{"formula": "cubic Na4Br3Cl", "sg": "Pm-3m, cubic", "case": "at 2 gigapascals", "xc": "PBEsol", "unit cell dimension a [Å]": 5.717, "density [g/cc]": 3.263, "average nearest-neighbour interatomic distance [Å]": 2.858, "shortest Na–X distance (X in the first shell) [Å]": 2.858, "maximum first-shell Na–neighbour separation r_max [Å]": 2.858, "volumetric change [%]": -7.231}
{"formula": "monoclinic Li2TaNbO6", "sg": "C2, monoclinic", "case": "+1% [010] uniaxial strain", "xc": "PBE", "effective mass of electrons [m_e]": 1.86}
{"formula": "monoclinic Si3Ge3N8", "sg": "Pm, monoclinic", "case": "-1.5% biaxial strain parallel to (001)", "xc": "PBE", "effective mass of electrons [m_e]": 0.46}
{"formula": "orthorhombic KInCu2O4", "sg": "Amm2, orthorhombic", "xc": "PBE", "average DOS within approximately ±0.2 eV of the Fermi level [states/eV per atom]": 0.354}
{"formula": "tetragonal Hf2TiVN4", "sg": "P4mm, tetragonal", "case": "-1.2% [100] uniaxial strain", "xc": "PBEsol", "calculated band gap [eV]": 0.00}
{"formula": "tetragonal BaZrO2Se", "sg": "P4/mmm, tetragonal", "xc": "PBEsol", "unit cell dimension a [Å]": 4.262, "c-axis length [Å]": 5.302, "density [g/cc]": 5.854, "average nearest-neighbour interatomic distance [Å]": 2.412, "shortest Se–X distance (X in the first shell) [Å]": 2.651, "maximum first-shell Se–neighbour separation r_max [Å]": 2.651}
{"formula": "LuEuAu2In", "sg": "P42/mnm", "xc": "PBE+U", "magnetic moment [μ_B/atom]": 1.44}
{"formula": "tetragonal AlPO4", "sg": "I-4, tetragonal", "experiment": "AlPO4 (berlinite, P3121): shear modulus = 33 GPa (single crystal, 298 K, isotropic average)", "xc": "MACE-MPA-0 (machine-learned potential)", "VRH shear modulus G [GPa]": 23.54, "isotropic Young's modulus in the Voigt–Reuss–Hill (VRH) scheme [GPa]": 52.57, "C11 [GPa]": 74.70, "C12 [GPa]": -27.58, "C13 [GPa]": 14.11, "C33 [GPa]": 62.31}